{"compound": "NiSc2Si2", "space_group": "C2/m", "method": "DFT (r2SCAN)", "incompressibility [GPa]": 125}
{"compound": "CuHgIS", "space_group": "Pna21", "method": "r2SCAN+rVV10 shifted to the HSE06 gap", "refractive index for 589 nm light polarised parallel to the a-axis": 2.79, "RI at 589 nm (along b)": 2.99, "refractive index n in the crystallographic c direction at λ = 589 nm": 3.18}
{"compound": "CuMnNiZn", "space_group": "F-43m", "method": "r2SCAN + SOC", "Mn orbital magnetic moment (spin quantization axis along a) [Bohr magnetons]": 0.009, "Ni orbital magnetic moment (spin quantization axis along a) [Bohr magnetons]": 0.028, "Cu orbital magnetic moment (spin quantization axis along a) [Bohr magnetons]": 0.006}
{"compound": "LaY2Co9", "space_group": "R-3m", "method": "DFT (r2SCAN)", "local magnetic moment on La [Bohr magnetons]": -0.27, "local magnetic moment on Y [Bohr magnetons]": -0.32}
{"compound": "Se4SrTb2", "space_group": "Pnma", "method": "r2SCAN+rVV10", "volume [A^3/atom]": 27.6}
{"compound": "NdPdScSe3", "space_group": "P21/m", "method": "DFT (r2SCAN)", "volume [A^3/atom]": 22.2}
{"compound": "Au4GaGe", "space_group": "P2/m", "method": "DFT (r2SCAN)", "elastic constant C44 [GPa]": 18.4, "elastic constant C55 [GPa]": 27.6, "elastic constant C66 [GPa]": 13.7, "elastic constant C15 [GPa]": -7.6, "elastic constant C25 [GPa]": -4.9, "elastic constant C35 [GPa]": 3.1}
{"compound": "Ca2GaPt7Si3", "space_group": "I-4m2", "method": "DFT (r2SCAN)", "reflectivity (450 nm) [%]": 55, "reflectivity (550 nm) [%]": 59, "reflectivity (633 nm) [%]": 60, "reflectivity (650 nm) [%]": 59}